Computed values

Within PBEsol on HSE06 geometries, B on C's site next to B on C's site in 4H-SiC (P63mc) (4H polytype, charge -1, spin 1/2, on the quasi-cubic site of C and the quasi-cubic site of C, about Cs symmetry) is found to have a net unpaired spin on all boron atoms combined of 0.40 electrons, a net unpaired spin on all carbon atoms combined of 0.33 electrons and a net unpaired spin on all silicon atoms combined of 0.27 electrons.

O on N's site in h-BN (P63/mmc) (at the measured lattice, charge 0, spin 1/2, about Cs symmetry) was studied in PBEsol on HSE06 geometries, where its net unpaired spin on all boron atoms combined equals 0.81 electrons, its net unpaired spin on all nitrogen atoms combined equals 0.14 electrons and its net unpaired spin on all oxygen atoms combined equals 0.05 electrons.

The nitrogen-boron pair (N_Si–B_Si) in Si (q = -1, S = 1/2, approximately C_3v symmetry) was studied in DD-PBE0 on HSE06 geometries (remark: sensitive to the k-mesh), where its net unpaired spin on all boron atoms combined equals 0.35 electrons, its net unpaired spin on all nitrogen atoms combined equals 0.03 electrons and its net unpaired spin on all silicon atoms combined equals 0.62 electrons.